Boltzmann equation in r2SCAN, with Hf's mass set to 91.2 run on zircon-type hafnium orthosilicate, temperature: 300, grain: 20, mass of: Hf, mass: 91.2 finished: off-diagonal share of the phonon thermal conductivity at 300 K from r2SCAN Boltzmann transport with one atomic species assigned a different mass = 1.68 %, 4-phonon to total scattering rate ratio τ_4ph⁻¹/τ_tot⁻¹ for heat-carrying modes with one element's mass rescaled (phonon BTE, r2SCAN, 300 K) = 3.9 %, phonon MFP at 50% κL accumulation at 300 K from the r2SCAN BTE with the atomic mass of one element modified = 59.4 nm, κL along a at 300 K (BTE, r2SCAN, one element's mass modified) = 21.82 W m-1 K-1, b-axis lattice thermal conductivity at 300 K (BTE, r2SCAN) with the atomic mass of one element changed = 21.82 W m-1 K-1, lattice thermal conductivity along the c axis at 300 K (BTE, r2SCAN, one element's mass modified) = 25.28 W m-1 K-1
Boltzmann equation in r2SCAN+rVV10, with Hg's mass set to 112.4 run on HgGa2GeAs4 [I-42m], temperature: 300, mass of: Hg, mass: 112.4 finished: off-diagonal share of the phonon thermal conductivity at 300 K from r2SCAN Boltzmann transport with one atomic species assigned a different mass = 1.47 %, 4-phonon to total scattering rate ratio τ_4ph⁻¹/τ_tot⁻¹ for heat-carrying modes with one element's mass rescaled (phonon BTE, r2SCAN, 300 K) = 17.3 %, phonon MFP at 50% κL accumulation at 300 K from the r2SCAN BTE with the atomic mass of one element modified = 93.5 nm, κL along a at 300 K (BTE, r2SCAN, one element's mass modified) = 7.49 W m-1 K-1, b-axis lattice thermal conductivity at 300 K (BTE, r2SCAN) with the atomic mass of one element changed = 7.49 W m-1 K-1, lattice thermal conductivity along the c axis at 300 K (BTE, r2SCAN, one element's mass modified) = 6.77 W m-1 K-1
Boltzmann equation in r2SCAN, with Ga's mass set to 209 run on GaAlN2 [P3m1], temperature: 300, mass of: Ga, mass: 209.0 finished: off-diagonal share of the phonon thermal conductivity at 300 K from r2SCAN Boltzmann transport with one atomic species assigned a different mass = 0.00 %, 4-phonon to total scattering rate ratio τ_4ph⁻¹/τ_tot⁻¹ for heat-carrying modes with one element's mass rescaled (phonon BTE, r2SCAN, 300 K) = 3.0 %, phonon MFP at 50% κL accumulation at 300 K from the r2SCAN BTE with the atomic mass of one element modified = 398.8 nm, κL along a at 300 K (BTE, r2SCAN, one element's mass modified) = 152.15 W m-1 K-1, b-axis lattice thermal conductivity at 300 K (BTE, r2SCAN) with the atomic mass of one element changed = 152.15 W m-1 K-1, lattice thermal conductivity along the c axis at 300 K (BTE, r2SCAN, one element's mass modified) = 88.74 W m-1 K-1
Boltzmann equation in r2SCAN+rVV10, with Sb's mass set to 35.6 run on Sr₃SbBO₃ [P6₃/mmc, hexagonal], temperature: 300, mass of: Sb, mass: 35.6 finished: off-diagonal share of the phonon thermal conductivity at 300 K from r2SCAN Boltzmann transport with one atomic species assigned a different mass = 3.36 %, 4-phonon to total scattering rate ratio τ_4ph⁻¹/τ_tot⁻¹ for heat-carrying modes with one element's mass rescaled (phonon BTE, r2SCAN, 300 K) = 5.6 %, phonon MFP at 50% κL accumulation at 300 K from the r2SCAN BTE with the atomic mass of one element modified = 51.2 nm, κL along a at 300 K (BTE, r2SCAN, one element's mass modified) = 3.74 W m-1 K-1, b-axis lattice thermal conductivity at 300 K (BTE, r2SCAN) with the atomic mass of one element changed = 3.74 W m-1 K-1, lattice thermal conductivity along the c axis at 300 K (BTE, r2SCAN, one element's mass modified) = 3.33 W m-1 K-1
Boltzmann equation in r2SCAN, with Na's mass set to 85 run on NaInS₂ [R3̄m, rhombohedral], temperature: 300, mass of: Na, mass: 85.0 finished: off-diagonal share of the phonon thermal conductivity at 300 K from r2SCAN Boltzmann transport with one atomic species assigned a different mass = 6.33 %, 4-phonon to total scattering rate ratio τ_4ph⁻¹/τ_tot⁻¹ for heat-carrying modes with one element's mass rescaled (phonon BTE, r2SCAN, 300 K) = 12.4 %, phonon MFP at 50% κL accumulation at 300 K from the r2SCAN BTE with the atomic mass of one element modified = 17.9 nm, κL along a at 300 K (BTE, r2SCAN, one element's mass modified) = 2.93 W m-1 K-1, b-axis lattice thermal conductivity at 300 K (BTE, r2SCAN) with the atomic mass of one element changed = 2.93 W m-1 K-1, lattice thermal conductivity along the c axis at 300 K (BTE, r2SCAN, one element's mass modified) = 1.86 W m-1 K-1
Boltzmann equation in r2SCAN, with P's mass set to 74.9 run on Mg₂Sn₂As₃P [C2, monoclinic], temperature: 300, mass of: P, mass: 74.9 finished: off-diagonal share of the phonon thermal conductivity at 300 K from r2SCAN Boltzmann transport with one atomic species assigned a different mass = 0.55 %, 4-phonon to total scattering rate ratio τ_4ph⁻¹/τ_tot⁻¹ for heat-carrying modes with one element's mass rescaled (phonon BTE, r2SCAN, 300 K) = 9.1 %, phonon MFP at 50% κL accumulation at 300 K from the r2SCAN BTE with the atomic mass of one element modified = 229.0 nm, κL along a at 300 K (BTE, r2SCAN, one element's mass modified) = 14.17 W m-1 K-1, b-axis lattice thermal conductivity at 300 K (BTE, r2SCAN) with the atomic mass of one element changed = 13.25 W m-1 K-1, lattice thermal conductivity along the c axis at 300 K (BTE, r2SCAN, one element's mass modified) = 12.67 W m-1 K-1
Boltzmann equation in r2SCAN, with Se's mass set to 127.6 run on Sc₄SeS₅ [C2/m, monoclinic], temperature: 300, mass of: Se, mass: 127.6 finished: off-diagonal share of the phonon thermal conductivity at 300 K from r2SCAN Boltzmann transport with one atomic species assigned a different mass = 4.00 %, 4-phonon to total scattering rate ratio τ_4ph⁻¹/τ_tot⁻¹ for heat-carrying modes with one element's mass rescaled (phonon BTE, r2SCAN, 300 K) = 6.0 %, phonon MFP at 50% κL accumulation at 300 K from the r2SCAN BTE with the atomic mass of one element modified = 27.7 nm, κL along a at 300 K (BTE, r2SCAN, one element's mass modified) = 4.10 W m-1 K-1, b-axis lattice thermal conductivity at 300 K (BTE, r2SCAN) with the atomic mass of one element changed = 7.63 W m-1 K-1, lattice thermal conductivity along the c axis at 300 K (BTE, r2SCAN, one element's mass modified) = 2.84 W m-1 K-1
Boltzmann equation in r2SCAN+rVV10, with Hg's mass set to 112.4 run on HgZnSeS [R3m, rhombohedral], temperature: 300, mass of: Hg, mass: 112.4 finished: off-diagonal share of the phonon thermal conductivity at 300 K from r2SCAN Boltzmann transport with one atomic species assigned a different mass = 5.44 %, 4-phonon to total scattering rate ratio τ_4ph⁻¹/τ_tot⁻¹ for heat-carrying modes with one element's mass rescaled (phonon BTE, r2SCAN, 300 K) = 36.4 %, phonon MFP at 50% κL accumulation at 300 K from the r2SCAN BTE with the atomic mass of one element modified = 9.9 nm, κL along a at 300 K (BTE, r2SCAN, one element's mass modified) = 2.04 W m-1 K-1, b-axis lattice thermal conductivity at 300 K (BTE, r2SCAN) with the atomic mass of one element changed = 2.04 W m-1 K-1, lattice thermal conductivity along the c axis at 300 K (BTE, r2SCAN, one element's mass modified) = 1.31 W m-1 K-1
Boltzmann equation in r2SCAN, with S's mass set to 79 run on NaSmS2 [R-3m], temperature: 300, mass of: S, mass: 79.0 finished: off-diagonal share of the phonon thermal conductivity at 300 K from r2SCAN Boltzmann transport with one atomic species assigned a different mass = 2.00 %, 4-phonon to total scattering rate ratio τ_4ph⁻¹/τ_tot⁻¹ for heat-carrying modes with one element's mass rescaled (phonon BTE, r2SCAN, 300 K) = 12.0 %, phonon MFP at 50% κL accumulation at 300 K from the r2SCAN BTE with the atomic mass of one element modified = 20.1 nm, κL along a at 300 K (BTE, r2SCAN, one element's mass modified) = 5.55 W m-1 K-1, b-axis lattice thermal conductivity at 300 K (BTE, r2SCAN) with the atomic mass of one element changed = 5.55 W m-1 K-1, lattice thermal conductivity along the c axis at 300 K (BTE, r2SCAN, one element's mass modified) = 1.60 W m-1 K-1
Boltzmann equation in r2SCAN+rVV10, with Se's mass set to 32.1 run on Ag₂Ga₂SeS₃ [C2, monoclinic], temperature: 300, mass of: Se, mass: 32.1 finished: off-diagonal share of the phonon thermal conductivity at 300 K from r2SCAN Boltzmann transport with one atomic species assigned a different mass = 17.96 %, 4-phonon to total scattering rate ratio τ_4ph⁻¹/τ_tot⁻¹ for heat-carrying modes with one element's mass rescaled (phonon BTE, r2SCAN, 300 K) = 27.7 %, phonon MFP at 50% κL accumulation at 300 K from the r2SCAN BTE with the atomic mass of one element modified = 3.9 nm, κL along a at 300 K (BTE, r2SCAN, one element's mass modified) = 0.71 W m-1 K-1, b-axis lattice thermal conductivity at 300 K (BTE, r2SCAN) with the atomic mass of one element changed = 0.68 W m-1 K-1, lattice thermal conductivity along the c axis at 300 K (BTE, r2SCAN, one element's mass modified) = 0.75 W m-1 K-1
Boltzmann equation in r2SCAN, with Li's mass set to 40 run on LiGe₂N₃ [Cmc2₁, orthorhombic], temperature: 300, mass of: Li, mass: 40.0 finished: off-diagonal share of the phonon thermal conductivity at 300 K from r2SCAN Boltzmann transport with one atomic species assigned a different mass = 0.82 %, 4-phonon to total scattering rate ratio τ_4ph⁻¹/τ_tot⁻¹ for heat-carrying modes with one element's mass rescaled (phonon BTE, r2SCAN, 300 K) = 5.3 %, phonon MFP at 50% κL accumulation at 300 K from the r2SCAN BTE with the atomic mass of one element modified = 232.7 nm, κL along a at 300 K (BTE, r2SCAN, one element's mass modified) = 27.76 W m-1 K-1, b-axis lattice thermal conductivity at 300 K (BTE, r2SCAN) with the atomic mass of one element changed = 33.63 W m-1 K-1, lattice thermal conductivity along the c axis at 300 K (BTE, r2SCAN, one element's mass modified) = 40.65 W m-1 K-1
Boltzmann equation in r2SCAN, with Ba's mass set to 28 run on BaSi6N8 [Imm2], temperature: 300, mass of: Ba, mass: 28.0 finished: off-diagonal share of the phonon thermal conductivity at 300 K from r2SCAN Boltzmann transport with one atomic species assigned a different mass = 0.79 %, 4-phonon to total scattering rate ratio τ_4ph⁻¹/τ_tot⁻¹ for heat-carrying modes with one element's mass rescaled (phonon BTE, r2SCAN, 300 K) = 7.1 %, phonon MFP at 50% κL accumulation at 300 K from the r2SCAN BTE with the atomic mass of one element modified = 179.6 nm, κL along a at 300 K (BTE, r2SCAN, one element's mass modified) = 36.70 W m-1 K-1, b-axis lattice thermal conductivity at 300 K (BTE, r2SCAN) with the atomic mass of one element changed = 34.68 W m-1 K-1, lattice thermal conductivity along the c axis at 300 K (BTE, r2SCAN, one element's mass modified) = 50.55 W m-1 K-1
Boltzmann equation in r2SCAN, with Al's mass set to 70 run on CuAl₂AsSe₂ [I4̄m2, tetragonal], temperature: 300, mass of: Al, mass: 70.0 finished: off-diagonal share of the phonon thermal conductivity at 300 K from r2SCAN Boltzmann transport with one atomic species assigned a different mass = 1.17 %, 4-phonon to total scattering rate ratio τ_4ph⁻¹/τ_tot⁻¹ for heat-carrying modes with one element's mass rescaled (phonon BTE, r2SCAN, 300 K) = 15.0 %, phonon MFP at 50% κL accumulation at 300 K from the r2SCAN BTE with the atomic mass of one element modified = 126.5 nm, κL along a at 300 K (BTE, r2SCAN, one element's mass modified) = 10.20 W m-1 K-1, b-axis lattice thermal conductivity at 300 K (BTE, r2SCAN) with the atomic mass of one element changed = 10.20 W m-1 K-1, lattice thermal conductivity along the c axis at 300 K (BTE, r2SCAN, one element's mass modified) = 5.79 W m-1 K-1
Boltzmann equation in r2SCAN, with N's mass set to 4 run on ZnHfN2 [P3m1], temperature: 300, mass of: N, mass: 4.0 finished: off-diagonal share of the phonon thermal conductivity at 300 K from r2SCAN Boltzmann transport with one atomic species assigned a different mass = 1.68 %, 4-phonon to total scattering rate ratio τ_4ph⁻¹/τ_tot⁻¹ for heat-carrying modes with one element's mass rescaled (phonon BTE, r2SCAN, 300 K) = 7.9 %, phonon MFP at 50% κL accumulation at 300 K from the r2SCAN BTE with the atomic mass of one element modified = 40.5 nm, κL along a at 300 K (BTE, r2SCAN, one element's mass modified) = 11.48 W m-1 K-1, b-axis lattice thermal conductivity at 300 K (BTE, r2SCAN) with the atomic mass of one element changed = 11.48 W m-1 K-1, lattice thermal conductivity along the c axis at 300 K (BTE, r2SCAN, one element's mass modified) = 8.10 W m-1 K-1
Boltzmann equation in r2SCAN+rVV10, with P's mass set to 74.9 run on Ca₃As₂P [P6̄2m, hexagonal], temperature: 300, mass of: P, mass: 74.9 finished: off-diagonal share of the phonon thermal conductivity at 300 K from r2SCAN Boltzmann transport with one atomic species assigned a different mass = 5.09 %, 4-phonon to total scattering rate ratio τ_4ph⁻¹/τ_tot⁻¹ for heat-carrying modes with one element's mass rescaled (phonon BTE, r2SCAN, 300 K) = 4.8 %, phonon MFP at 50% κL accumulation at 300 K from the r2SCAN BTE with the atomic mass of one element modified = 37.8 nm, κL along a at 300 K (BTE, r2SCAN, one element's mass modified) = 5.87 W m-1 K-1, b-axis lattice thermal conductivity at 300 K (BTE, r2SCAN) with the atomic mass of one element changed = 5.87 W m-1 K-1, lattice thermal conductivity along the c axis at 300 K (BTE, r2SCAN, one element's mass modified) = 5.88 W m-1 K-1
Boltzmann equation in r2SCAN, with Cl's mass set to 127 run on BaSbO₂Cl [Cmcm, orthorhombic], temperature: 300, mass of: Cl, mass: 127.0 finished: off-diagonal share of the phonon thermal conductivity at 300 K from r2SCAN Boltzmann transport with one atomic species assigned a different mass = 4.66 %, 4-phonon to total scattering rate ratio τ_4ph⁻¹/τ_tot⁻¹ for heat-carrying modes with one element's mass rescaled (phonon BTE, r2SCAN, 300 K) = 10.3 %, phonon MFP at 50% κL accumulation at 300 K from the r2SCAN BTE with the atomic mass of one element modified = 11.2 nm, κL along a at 300 K (BTE, r2SCAN, one element's mass modified) = 2.17 W m-1 K-1, b-axis lattice thermal conductivity at 300 K (BTE, r2SCAN) with the atomic mass of one element changed = 1.57 W m-1 K-1, lattice thermal conductivity along the c axis at 300 K (BTE, r2SCAN, one element's mass modified) = 6.11 W m-1 K-1
Boltzmann equation in r2SCAN+rVV10, with Se's mass set to 127.6 run on Be5Te3Se2 [C2], temperature: 300, mass of: Se, mass: 127.6 finished: off-diagonal share of the phonon thermal conductivity at 300 K from r2SCAN Boltzmann transport with one atomic species assigned a different mass = 0.47 %, 4-phonon to total scattering rate ratio τ_4ph⁻¹/τ_tot⁻¹ for heat-carrying modes with one element's mass rescaled (phonon BTE, r2SCAN, 300 K) = 6.5 %, phonon MFP at 50% κL accumulation at 300 K from the r2SCAN BTE with the atomic mass of one element modified = 116.4 nm, κL along a at 300 K (BTE, r2SCAN, one element's mass modified) = 54.49 W m-1 K-1, b-axis lattice thermal conductivity at 300 K (BTE, r2SCAN) with the atomic mass of one element changed = 53.86 W m-1 K-1, lattice thermal conductivity along the c axis at 300 K (BTE, r2SCAN, one element's mass modified) = 54.47 W m-1 K-1
Boltzmann equation in r2SCAN, with Al's mass set to 69.7 run on MgAl2O4 spinel [Fd-3m], temperature: 300, grain: 20, mass of: Al, mass: 69.7 finished: off-diagonal share of the phonon thermal conductivity at 300 K from r2SCAN Boltzmann transport with one atomic species assigned a different mass = 3.00 %, 4-phonon to total scattering rate ratio τ_4ph⁻¹/τ_tot⁻¹ for heat-carrying modes with one element's mass rescaled (phonon BTE, r2SCAN, 300 K) = 2.0 %, phonon MFP at 50% κL accumulation at 300 K from the r2SCAN BTE with the atomic mass of one element modified = 156.0 nm, κL along a at 300 K (BTE, r2SCAN, one element's mass modified) = 28.67 W m-1 K-1, b-axis lattice thermal conductivity at 300 K (BTE, r2SCAN) with the atomic mass of one element changed = 28.67 W m-1 K-1, lattice thermal conductivity along the c axis at 300 K (BTE, r2SCAN, one element's mass modified) = 28.67 W m-1 K-1
Boltzmann equation in r2SCAN, with Be's mass set to 65.4 run on ZnBeO₂ [Pna2₁, orthorhombic], temperature: 300, mass of: Be, mass: 65.4 finished: off-diagonal share of the phonon thermal conductivity at 300 K from r2SCAN Boltzmann transport with one atomic species assigned a different mass = 1.49 %, 4-phonon to total scattering rate ratio τ_4ph⁻¹/τ_tot⁻¹ for heat-carrying modes with one element's mass rescaled (phonon BTE, r2SCAN, 300 K) = 4.3 %, phonon MFP at 50% κL accumulation at 300 K from the r2SCAN BTE with the atomic mass of one element modified = 191.5 nm, κL along a at 300 K (BTE, r2SCAN, one element's mass modified) = 22.19 W m-1 K-1, b-axis lattice thermal conductivity at 300 K (BTE, r2SCAN) with the atomic mass of one element changed = 27.68 W m-1 K-1, lattice thermal conductivity along the c axis at 300 K (BTE, r2SCAN, one element's mass modified) = 26.35 W m-1 K-1
Boltzmann equation in r2SCAN, with S's mass set to 12 run on CdInPS [R3m], temperature: 300, mass of: S, mass: 12.0 finished: off-diagonal share of the phonon thermal conductivity at 300 K from r2SCAN Boltzmann transport with one atomic species assigned a different mass = 0.00 %, 4-phonon to total scattering rate ratio τ_4ph⁻¹/τ_tot⁻¹ for heat-carrying modes with one element's mass rescaled (phonon BTE, r2SCAN, 300 K) = 21.0 %, phonon MFP at 50% κL accumulation at 300 K from the r2SCAN BTE with the atomic mass of one element modified = 274.0 nm, κL along a at 300 K (BTE, r2SCAN, one element's mass modified) = 20.00 W m-1 K-1, b-axis lattice thermal conductivity at 300 K (BTE, r2SCAN) with the atomic mass of one element changed = 20.00 W m-1 K-1, lattice thermal conductivity along the c axis at 300 K (BTE, r2SCAN, one element's mass modified) = 19.52 W m-1 K-1
Boltzmann equation in r2SCAN+rVV10, with N's mass set to 75 run on MgGa₂SnN₄ [I4̄2m, tetragonal], temperature: 300, mass of: N, mass: 75.0 finished: off-diagonal share of the phonon thermal conductivity at 300 K from r2SCAN Boltzmann transport with one atomic species assigned a different mass = 0.30 %, 4-phonon to total scattering rate ratio τ_4ph⁻¹/τ_tot⁻¹ for heat-carrying modes with one element's mass rescaled (phonon BTE, r2SCAN, 300 K) = 3.8 %, phonon MFP at 50% κL accumulation at 300 K from the r2SCAN BTE with the atomic mass of one element modified = 151.7 nm, κL along a at 300 K (BTE, r2SCAN, one element's mass modified) = 53.83 W m-1 K-1, b-axis lattice thermal conductivity at 300 K (BTE, r2SCAN) with the atomic mass of one element changed = 53.83 W m-1 K-1, lattice thermal conductivity along the c axis at 300 K (BTE, r2SCAN, one element's mass modified) = 54.40 W m-1 K-1
Boltzmann equation in r2SCAN+rVV10, with Zn's mass set to 200.6 run on ZnGa₄Sb₄Te [R3m, rhombohedral], temperature: 300, grain: 20, mass of: Zn, mass: 200.6 finished: off-diagonal share of the phonon thermal conductivity at 300 K from r2SCAN Boltzmann transport with one atomic species assigned a different mass = 0.81 %, 4-phonon to total scattering rate ratio τ_4ph⁻¹/τ_tot⁻¹ for heat-carrying modes with one element's mass rescaled (phonon BTE, r2SCAN, 300 K) = 14.5 %, phonon MFP at 50% κL accumulation at 300 K from the r2SCAN BTE with the atomic mass of one element modified = 88.7 nm, κL along a at 300 K (BTE, r2SCAN, one element's mass modified) = 12.56 W m-1 K-1, b-axis lattice thermal conductivity at 300 K (BTE, r2SCAN) with the atomic mass of one element changed = 12.56 W m-1 K-1, lattice thermal conductivity along the c axis at 300 K (BTE, r2SCAN, one element's mass modified) = 6.07 W m-1 K-1
Boltzmann equation in r2SCAN+rVV10, with S's mass set to 79 run on Mg₂HgCdS₄ [I4̄2m, tetragonal], temperature: 300, mass of: S, mass: 79.0 finished: off-diagonal share of the phonon thermal conductivity at 300 K from r2SCAN Boltzmann transport with one atomic species assigned a different mass = 4.67 %, 4-phonon to total scattering rate ratio τ_4ph⁻¹/τ_tot⁻¹ for heat-carrying modes with one element's mass rescaled (phonon BTE, r2SCAN, 300 K) = 25.3 %, phonon MFP at 50% κL accumulation at 300 K from the r2SCAN BTE with the atomic mass of one element modified = 16.3 nm, κL along a at 300 K (BTE, r2SCAN, one element's mass modified) = 2.89 W m-1 K-1, b-axis lattice thermal conductivity at 300 K (BTE, r2SCAN) with the atomic mass of one element changed = 2.89 W m-1 K-1, lattice thermal conductivity along the c axis at 300 K (BTE, r2SCAN, one element's mass modified) = 1.60 W m-1 K-1
Boltzmann equation in r2SCAN+rVV10, with Cd's mass set to 200.6 run on MgCdSeS [P3m1, trigonal], temperature: 300, mass of: Cd, mass: 200.6 finished: off-diagonal share of the phonon thermal conductivity at 300 K from r2SCAN Boltzmann transport with one atomic species assigned a different mass = 0.87 %, 4-phonon to total scattering rate ratio τ_4ph⁻¹/τ_tot⁻¹ for heat-carrying modes with one element's mass rescaled (phonon BTE, r2SCAN, 300 K) = 20.6 %, phonon MFP at 50% κL accumulation at 300 K from the r2SCAN BTE with the atomic mass of one element modified = 29.7 nm, κL along a at 300 K (BTE, r2SCAN, one element's mass modified) = 8.84 W m-1 K-1, b-axis lattice thermal conductivity at 300 K (BTE, r2SCAN) with the atomic mass of one element changed = 8.84 W m-1 K-1, lattice thermal conductivity along the c axis at 300 K (BTE, r2SCAN, one element's mass modified) = 5.77 W m-1 K-1